Simulation summary

DFT-PBEsol gives the Au_{Pt} defect (site 2 of 5) in Ti₅Pt₅Ge₃Si₂ (space group No. 160) (6.67% Au) a calculated widest band gap in the vicinity of the Fermi level of 0.836 eV and a calculated HOMO-LUMO gap of 0.000 eV.